Simulation summary

Q: What does r2SCAN give for a (11$\bar{2}$0) slab of ordered RhZn$_{2}$Ge$_{0.5}$Si$_{0.5}$ (space group P$\bar{6}$m2) (4.1 Å thick film)?
A: The near-Fermi-level density of states (DOS, window half-width ≈ 0.2 eV) is 0.604 states/eV per atom.

Q: What does r²SCAN+rVV10 give for a neutral vacancy on the tin sublattice (site 1 of 2) in HfSn$_{2}$PtS$_{8}$ (space group P3m1) (36-atom host supercell, chemical potentials taken from the elemental phases)?
A: The formation energy is 3.77 eV.

Q: What does WC give for aluminum replacing iron in thiospinel Lu$_{2}$FeS$_{4}$ (1 in every 4 substituted)?
A: The near-Fermi-level density of states (DOS, window half-width ≈ 0.4 eV) is 0.399 states/eV per atom, the spin polarization P close to the Fermi level is -92.12 %, the cell spin magnetic moment is 11.19 μ_B and the highest spin moment of any atom is 3.197 μ_B.

Q: What does GAM give for the (110) surface of CaIrO3 (space group Cmcm) (6.0 Å film) (remark: doubtful)?
A: The highest spin moment of any atom is 0.203 μ_B.

Q: What does HSE06 give for Na$_{2}$ZnCl$_{2}$Br$_{2}$ (space group Cmmm)?
A: The unit-cell parameter a is 7.951 Å, the unit cell dimension b is 11.80 Å, the cell length c is 3.848 Å, the density is 3.147 g/cm3, the avg. NN distance r$_{NN}$ is 2.633 Å and the average distance from Zn to its 6 nearest neighbors is 2.601 Å.

Task: estimate the r2SCAN result for fergusonite yttrium niobate (space group C2/c).
Answer: compression modulus 152 GPa

Q: What does rMS-RPBEl give for FeAg$_{3}$F$_{7}$ (space group Cmmm) (remark: not the ground state)?
A: The near-Fermi-level density of states (DOS, window half-width ≈ 0.4 eV) is 0.357 states/eV per atom, the spin polarization P close to the Fermi level is 51.44 % and the highest spin moment of any atom is 4.215 μ_B.

Task: estimate the r2SCAN result for arsenic replacing selenium (site 2 of 3) in TiMo$_{3}$S$_{5}$Se$_{3}$ (space group Cm) (1 in every 6 substituted) (remark: doubtful: it includes the strain energy of another functional's geometry).
Answer: substitution energy E$_{sub}$ 1.58 eV

Task: estimate the PBEsol result for a (001) film of Au2Ag3Zn6 (about 10 Å thick (on the ordered crystal's own axes), with Cu for the outermost Au).
Answer: work function φ 4.46 eV

Q: What does EV93 give for MgVO$_{3}$ (space group Cmcm)?
A: The highest spin moment of any atom is 1.014 μ_B.

Q: What does HSE06 give for Zr$_{2}$CrWTa$_{4}$C$_{8}$ (space group P$\bar{1}$)?
A: The heat of formation is -0.59 eV per atom.

Q: What does MACE-MPA-0 (machine-learned potential) give for a (110) slab of ordered Ba$_{0.5}$Ca$_{0.5}$Au (space group P4/mmm) (10.6 Å thick film)?
A: The surface energy is 0.39 J/m2.

Q: What does r²SCAN+rVV10 give for Ag$_{2}$TeI$_{6}$ (space group R$\bar{3}$)?
A: The hole effective mass m$_{h}$* harmonically averaged over directions is 0.781 m_0.

Task: estimate the LDA result for ordered Ba$_{0.5}$Sr$_{0.5}$Te (space group P4/mmm).
Answer: theoretical bandgap 1.55 eV

Task: estimate the r²SCAN+rVV10 result for Ca$_{2}$AgZn$_{3}$Sn$_{4}$ (space group P$\bar{4}$m2).
Answer: near-Fermi-level density of states (DOS, window half-width ≈ 0.4 eV) 0.230 states/eV per atom

Task: estimate the HISS result for IrZn$_{2}$Ge (space group P6$_{3}$/mmc).
Answer: near-Fermi-level density of states (DOS, window half-width ≈ 0.2 eV) 0.152 states/eV per atom